Q: What does DFT-r2SCAN give for vacancy-trapped fluorine in zirconium (Zr) [P6₃/mmc] (equilibrium vacancies, 1 bar F₂, compound formation excluded) (remark: not checked against measurements; beyond the dilute limit, so only a formal value)?
A: The log₁₀ ceq (dissolved F atoms per host atom, T = 100 °C) is 30.2, the log₁₀ ceq (dissolved F atoms per host atom, T = 400 °C) is 15.3 and the log₁₀ ceq (dissolved F atoms per host atom, T = 800 °C) is 8.4.

Q: What does r2SCAN+rVV10 on rescaled r2SCAN geometries give for interstitial F in Ta4N5 [I4/m] (under 1 bar each of HF and H2, if no compound forms) (remark: not checked against measurements)?
A: The log₁₀ ceq (dissolved F atoms per host atom, T = 100 °C) is -40.6, the log₁₀ ceq (dissolved F atoms per host atom, T = 400 °C) is -24.7 and the log₁₀ ceq (dissolved F atoms per host atom, T = 800 °C) is -17.2.

Q: What does RPBE on rescaled r2SCAN geometries give for the Fᵢ defect in niobium nitride (NbN) [P-6m2] (HF and H₂ partial pressures of 1 bar each, compound formation neglected) (remark: not checked against measurements)?
A: The log₁₀ ceq (dissolved F atoms per host atom, T = 100 °C) is -57.1, the log₁₀ ceq (dissolved F atoms per host atom, T = 400 °C) is -34.1 and the log₁₀ ceq (dissolved F atoms per host atom, T = 800 °C) is -23.4.

Q: What does DFT-r2SCAN give for the Fᵢ defect in Ta₅N₆ [P6₃/mcm] (HF and H₂ partial pressures of 1 bar each, compound formation neglected) (remark: not checked against measurements; the real crystal is probably full of vacancies, unlike this ideal one)?
A: The log₁₀ ceq (dissolved F atoms per host atom, T = 100 °C) is -38.1, the log₁₀ ceq (dissolved F atoms per host atom, T = 400 °C) is -23.4 and the log₁₀ ceq (dissolved F atoms per host atom, T = 800 °C) is -16.5.